First-principles data

compound & space group & case & method & remark & result \\
\hline
diamond cubic Si & Fd-3m & C on Si's site next to interstitial H, net spin 0 μB at charge +1 and 1 μB at charge 0 & r²SCAN & one charge would lose its carrier to a band; this method missed its lab check & (+/0) donor level above the valence band -0.01 eV; donor ionization energy (+/0) 0.79 eV \\
wurtzite AlN & P63mc & Ca on Al's site & HSE & a lower state may be missing; the host's gap may be too narrow; not checked against measurements & (+/0) donor level above the valence band 0.47 eV; donor ionization energy (+/0) 5.13 eV; acceptor ionization energy (0/-) 1.01 eV; (0/-) acceptor level below the conduction band 4.59 eV \\
cubic aluminum phosphide & - & tungsten interstitial (W_i) & HSE & a lower state may be missing; spin-orbit coupling matters here, and is left out; less sure for a partly filled d or f shell; this method missed its lab check & (2+/+) double donor level above the valence band 0.72 eV; (2+/+) double donor level below the conduction band 1.56 eV; (+/0) donor level above the valence band 1.35 eV; donor ionization energy (+/0) 0.94 eV \\
alpha-silicon nitride & - & substitutional tin on the silicon site (Sn_Si), 6c Wyckoff site, 4 N neighbors, mean distance 1.74 Å & r2SCAN with HSE06 band edges & the host's gap may be too narrow & (0/2-) transition level above the valence band 4.50 eV; (0/2-) transition level below the conduction band 1.64 eV \\
vacancy on an inner site of N in free-standing monolayer WSi2N4 & - & - & r2SCAN+rVV10 & such values missed their lab check & (-/2-) double acceptor level above the valence band 2.62 eV; (-/2-) double acceptor level below the conduction band -0.37 eV; ε(-1/-2) vs. vacuum -2.60 eV \\
rhombohedral bismuth telluride & - & hydrogen interstitial (H_i) & G0W0@r2SCAN + r2SCAN+rVV10 relaxation energies & a lower state may be missing; spin-orbit coupling matters here, and is left out; not converged with the cell's size; not checked against measurements & (+/-) transition level above the valence band 0.62 eV \\
S_i (intralayer) in free-standing monolayer 1T-PtS2 & - & - & dielectric-dependent range-separated hybrid r2SCAN & the same atoms are lower as another defect; such values missed their lab check & acceptor ionization energy (0/-) 2.32 eV; (0/-) acceptor level below the conduction band 0.84 eV; ε(0/-1) vs. vacuum -4.94 eV \\
gallium phosphide (GaP) & - & oxygen interstitial (O_i) & HSE & a charge may not be stable; a lower state may be missing; this method missed its lab check & (0/2-) transition level above the valence band 2.06 eV; (0/2-) transition level below the conduction band 0.20 eV \\
hexagonal lanthanum oxide & - & vacant oxygen site adjacent to substitutional aluminum on the lanthanum site (Va_O–Al_La), most stable configuration of each charge state & HSE & its two charges lie on unlike sites or axes; not checked against measurements & (+/0) donor level above the valence band 4.39 eV; ∂(ε(+1/0) − E_VBM)/∂P 7 meV/GPa; pressure derivative of the (+1/0) level depth below the conduction-band minimum -2 meV/GPa \\
rhombohedral yttrium oxyfluoride & - & tungsten interstitial (W_i) & HSE & a lower state may be missing; spin-orbit coupling matters here, and is left out; less sure for a partly filled d or f shell; the host's gap may be too narrow; this method missed its lab check & (+/0) donor level above the valence band 5.55 eV; donor ionization energy (+/0) 1.08 eV \\
amorphous InGaZnO4 containing an O_i defect & - & at a site where it rests at charge 0 as a peroxide ion, with O bonded to In at 2.12 Å, In at 2.16 Å, and O bonded to In at 2.11 Å & HSE & a learned potential made the glass; not checked against measurements, and a related check on crystals missed; one site in one model & (0/2-) transition level above the valence band 1.49 eV \\
alpha-tellurium dioxide & P4_12_12 & substitutional germanium on the tellurium site (Ge_Te) & G0W0@r2SCAN + r2SCAN relaxation energies & the host's gap may be too narrow; not converged with the cell's size; not checked against measurements & (0/2-) transition level above the valence band 2.79 eV \\
monoclinic hafnium oxide & P2_1/c & substitutional bromine on the oxygen site (Br_O), Wyckoff position 4e, coordinated by 3 Hf and 1 O at an average distance of 2.19 Å & DD-RSH-CAM & a lower state may be missing; this method missed its lab check & (+/0) donor level above the valence band 5.97 eV; donor ionization energy (+/0) 0.81 eV; acceptor ionization energy (0/-) 6.34 eV; (0/-) acceptor level below the conduction band 0.44 eV \\
Ni on N's site in free-standing monolayer h-BN & - & - & rev-vdW-DF2 & such values missed their lab check & (+/0) donor level above the valence band 1.36 eV; ε(+1/0) vs. vacuum -4.61 eV; acceptor ionization energy (0/-) 3.98 eV; ε(0/-1) vs. vacuum -1.99 eV \\
tausonite (strontium titanate) & - & substitutional germanium on the strontium site (Ge_Sr) & r2SCAN with HSE06 band edges & the host's gap is unsure & (2+/0) transition level above the valence band 2.04 eV; (2+/0) transition level below the conduction band 1.29 eV \\
Mn_Mo+V_Se defect complex in free-standing 2H-MoSe2 single layer & - & - & dielectric-dependent range-separated hybrid r2SCAN & the defect holds the carrier little better than the perfect sheet does; such values missed their lab check & (-/2-) double acceptor level above the valence band 2.51 eV; (-/2-) double acceptor level below the conduction band -0.07 eV; ε(-1/-2) vs. vacuum -3.48 eV \\